Simulation summary

Formula, Symmetry, System, Theory, Remark, Result, experimental value
In3Se4, R-3m, "wavelength: 633, thickness: 10", "r²SCAN, for the best-conducting or the mean polarisation", -, "first plasmon energy E_p (best-conducting or mean polarisation) 1.26 eV; interband onset energy (interband ε₂ = 1, best-conducting or average polarisation) 1.24 eV", -
Nb2Co3Si Laves phase, -, -, PBEsol, -, room-temperature resistivity 106.0 uOhm cm, -
O4 V1 Zr1, C2/c, -, r2SCAN, -, cell volume per atom 10.4 Å³ per atom, -
Cs1 O7 Pr1 Ta2, P4/mmm, -, r2SCAN, 4f levels left out, calculated electronic band gap 2.66 eV, -
Ba3 Fe2 O9 W1, P6_3mc, -, "HSE06, on the structure from r²SCAN+U", -, ion-clamped dielectric constant 4.70, -
Al1 Ni3 Y1 Zn1, P2/m, -, "r²SCAN, from the optical spectrum", -, Drude plasma frequency 4.88 eV, -
Co2 Y2 Zn1, Immm, -, r2SCAN, -, width of the photon-energy interval showing hyperbolic behaviour 0.00 eV; chroma 3; L* 77.2; CIE a* 2; CIE 1976 colour parameter b* -1; lowest principal plasma energy 3.13 eV, -
Dion–Jacobson RbLaNb2O7, Imma, -, "an optimally tuned hybrid (PBE-based, with a spin-orbit correction)", -, calculated E_g^dir − E_g (optimally tuned hybrid) 0.04 eV, -
C3 N1 Y8, R-3m, -, optB86b-vdW, -, D_calc 4.80 g/cc, -
Ca2CdAs2, Cmc21, (001) surface, r2SCAN, may be polar, surface energy per unit area 0.76 J/m², -
CoC4N2H4Cl2, Cmmm, -, time-dependent r²SCAN, -, energy loss at the strongest EEL peak by time-dependent density functional theory 23.6 eV, -
corundum-type Mg4Ta2O9, P-3c1, -, DD-r²SCANH with spin-orbit coupling, -, energy by which the lowest direct gap exceeds the band gap with the DD-r2SCANH functional 0.00 eV, -
B6 Ta4 Ti1, Cmmm, (111) slab, r2SCAN, -, vacuum work function 4.34 eV, -
H3 O2, C2/c, -, r²SCAN+rVV10, -, net magnetization 0.00 Bohr magnetons per atom, -
MgCd3Te4, Amm2, -, r²SCANh, -, formation energy -0.74 eV atom⁻¹, -
Bi24 O41 V2, P222, (011) slab, r2SCAN, -, surface energy per unit area 0.60 J/m², -
Mg1 Zr2, R-3m, (10-17) slab, r²SCAN+rVV10, -, surface energy per unit area 1.66 J/m², -
Cu5 Fe1 Sc6, Immm, "gap: HSE06, wavelength: 193, period: 50, width: 15, height: 150", "r²SCAN, with independent particles", -, refractive index n of the film at 193 nm 1.54; film extinction coefficient at 193 nm 2.19, -
PbPd2O4, I41/a, (110) surface, PBEsol, -, vacuum work function 5.46 eV, -
As1 Ru1 Te1, P2_1/c, -, ensemble Monte Carlo (on r²SCAN's valleys corrected by HSE06), -, electron drift velocity v_d at E = 100 kV/cm 0.60 10⁷ cm/s, -
Al1 Cu1 Zr4, I422, (312) slab, r2SCAN, -, surface energy per unit area 1.84 J/m², -
Al1 In1 S2 Se1, Cmc2_1, -, "a calculation of effective masses (r²SCAN on HSE06's structure, without spin-orbit coupling)", -, "absolute CBM offset between spin channels 0.00 eV; energy of the next band above the CBM at the same k-point, relative to the CBM 0.87 eV; minimum energy spacing between the highest and second-highest valence bands near the band edge 0.12 eV; hole effective mass in the lightest direction 1.60 mₑ; hole effective mass in the heaviest direction 3.18 mₑ; energy separation between the VBM and the opposite-spin valence band edge 0.00 eV", -
4H-silicon carbide, P6_3mc, (11-20) slab, r2SCAN, -, ionization potential (IP) 5.60 eV, "SiC (cubic, F-43m): ionisation energy 7 eV (photoemission threshold)"
Sb1 Sc5 Se4, Immm, -, r²SCAN+rVV10, -, D_calc 5.19 g/cc; energy relative to competing phases 44 meV per atom; E_coh per atom 5.13 eV atom⁻¹; Fermi-level density of states 0.56 per eV per atom, -